Al₃MnMg₂S₈ (R3̄m) by DFT-HSE06 => theoretical band gap in one spin channel 3.33 eV